DFT results

Within r²SCAN+rVV10, AlMe3 adsorbed on chlorinated rutile TiO2(110), with 2.6 terminal Cl and 2.6 bridging Cl per nm² (undissociated, 0.87 molecules/nm²) (remark: not checked against measurements; depends on the slab's thickness; counts from the monomer, though the vapour can be largely dimers; at best metastable, as a reacted form is lower in r2SCAN+rVV10) is found to have an adsorption energy (negative if bound) of -1.18 eV.

HCl precursor or reactant on a fluorinated α-Al2O3(0001) surface with 15.3 bridging fluorine atoms per nm² (undissociated, 0.73 molecules/nm²) was studied in HSE06-D3//r²SCAN+rVV10 (remark: not checked against measurements), where its adsorption energy (negative if bound) equals -0.18 eV.

adsorbed H2O on fluorinated monoclinic-phase ZrO2(001) with a bridging F density of 7.5 nm⁻² (undissociated, 0.93 molecules/nm²) was studied in HSE06-D3//r²SCAN+rVV10 (remark: not checked against measurements), where its adsorption energy (negative if bound) equals -1.15 eV.

Within optB88-vdW//rev-vdW-DF2, ScCp2Cl adsorbed on Al/Sc-terminated Al3Sc(111) (remark: the same calculation in rev-vdW-DF2 missed its lab check) is found to have an adsorption energy E_ads (negative = bound) of -1.51 eV and an energy of formation from Sc(s), CH4(g), HCl(g) and H2(g) of 5.96 eV.

CF4 on a-Si3N4 with 4.3 NH2 and 4.3 NH per nm² (undissociated, 0.86 molecules/nm²) was studied in ωB97M-V//r²SCAN+rVV10 (remark: not checked against measurements; one small patch, and a learned potential made the glass; the surface is metastable, as it has a lower form), where its adsorption energy (negative if bound) equals -0.29 eV.

BF3 adsorbed on Si(100)-(2×1), with one OH and one H on each dimer, and every OH on the same side of the row (coverage 0.85 per nm², intact) was studied in ωB97M-V//r²SCAN+rVV10 (remark: not checked against measurements), where its adsorption energy (negative if bound) equals -0.94 eV.

Ru(EtCp)2 adsorbed on bare InP(110) (coverage 0.68 per nm², intact) was studied in RPBE-D3//r²SCAN+rVV10 (remark: the same calculation in r2SCAN+rVV10 missed its lab check), where its adsorption energy (negative if bound) equals -0.73 eV.

SiH4 on freestanding 1L-WS2 (undissociated, 0.72 molecules/nm²) was studied in HSE06-D3//r²SCAN+rVV10 (remark: not checked against measurements), where its adsorption energy (negative if bound) equals -0.32 eV.

Within rev-vdW-DF2//r²SCAN+rVV10, EtI adsorbed on dried amorphous SiO2, with strained, exposed Si and 1.4 free OH per nm² (coverage 0.69 per nm², intact) (remark: the same calculation in r2SCAN+rVV10 missed its lab check; one small patch, and a learned potential made the glass; the surface is metastable, as it has a lower form) is found to have an adsorption energy (negative if bound) of -0.58 eV.

Within RPBE-D3//r²SCAN+rVV10, hydroxylated rutile SnO2(110) with 4.7 terminal OH and 4.7 bridging OH per nm², with MoO2Cl2 adsorbed (undissociated, 0.78 molecules/nm²) (remark: not checked against measurements; depends on the slab's thickness) is found to have an adsorption energy (negative if bound) of -0.47 eV.

Within rev-vdW-DF2//r²SCAN+rVV10, H2 on clean AlN(10-10) (undissociated, 1.08 molecules/nm²) (remark: not checked against measurements; at best metastable, as a reacted form is lower in r2SCAN+rVV10) is found to have an adsorption energy (negative if bound) of -0.22 eV.

ZnMe2 adsorbed on amorphous HfO2 with 6.7 OH per nm² (undissociated, 0.84 molecules/nm²) was studied in rev-vdW-DF2//r²SCAN+rVV10 (remark: not checked against measurements; one small patch, and a learned potential made the glass), where its adsorption energy (negative if bound) equals -0.57 eV.